Task: estimate the result of a mean-field microkinetic model on rev-vdW-DF2 (worse than guessing on published processes) for thermal ALD of Mo5Si3 on Si-terminated Mo5Si3(110) from Mo(C6H6)2, then Si2H6 (doses: 10 Pa for 2 s then 100 Pa for 10 s, with 5 s purges) (remark: this model missed its lab check; the model has no sink for the precursor's carbon, so any that stays limits growth; no growth of Mo5Si3, with solid SiC favoured; that may be false, as this functional puts deposition too far uphill).
Answer: net growth per cycle (GPC) of Mo at 300 °C 0.00 atoms/nm², net growth per cycle (GPC) of Si at 300 °C 0.00 atoms/nm², net growth per cycle (GPC) of Mo at 400 °C 0.0071 atoms/nm² and net growth per cycle (GPC) of Si at 400 °C 0.014 atoms/nm²

Task: estimate the result of a mean-field microkinetic model on rev-vdW-DF2 (worse than guessing on published processes) for thermal ALD of MoSi2 on Si-terminated tetragonal MoSi2(112) from MoH2Cp2, then SiH4 (doses: 10 Pa for 2 s then 100 Pa for 10 s, with 5 s purges) (remark: this model missed its lab check; growth from the precursor alone may be false; the model has no sink for the precursor's carbon, so any that stays limits growth; saturation is unsure, as dense layers rebuild the surface; no growth of MoSi2; that may be false, as this functional puts deposition too far uphill).
Answer: net growth per cycle (GPC) of Mo at 200 °C 0.00 atoms/nm² and net growth per cycle (GPC) of Si at 200 °C 0.00 atoms/nm²

Task: estimate the result of a mean-field microkinetic model on RPBE//rev-vdW-DF2 (worse than guessing on published processes) for thermal atomic layer deposition of Mo₂N from MoOCl₄ followed by NH₃ and then H₂ on the Mo/N-terminated (001) surface of β-Mo₂N (doses: 10 Pa for 2 s then 100 Pa for 10 s then 100 Pa for 10 s, with 5 s purges) (remark: this model missed its lab check; the model lacks some of a nitride's states, so a lack of growth may be false; saturation is unsure, as dense layers rebuild the surface; no growth of Mo2N; that may be false, as this functional puts deposition too far uphill).
Answer: net growth per cycle (GPC) of Mo at 200 °C 0.00 atoms/nm², net growth per cycle (GPC) of N at 200 °C 0.00 atoms/nm², net growth per cycle (GPC) of Mo at 300 °C 0.00 atoms/nm², net growth per cycle (GPC) of N at 300 °C 0.019 atoms/nm², net growth per cycle (GPC) of Mo at 400 °C 0.00 atoms/nm² and net growth per cycle (GPC) of N at 400 °C 0.00 atoms/nm²

Task: estimate the result of a mean-field microkinetic model on r²SCAN+rVV10//rev-vdW-DF2 (worse than guessing on published processes) for the thermal ALD cycle Mo(C₆H₆)₂ / purge / HCOOH / purge for Mo on Mo(111) (doses: 10 Pa for 2 s then 100 Pa for 10 s, with 5 s purges) (remark: this model missed its lab check; the model has no sink for the precursor's carbon, so any that stays limits growth; saturation is unsure, as dense layers rebuild the surface; self-limited growth, with solid MoC favoured).
Answer: net growth per cycle (GPC) of Mo at 300 °C 0.24 atoms/nm²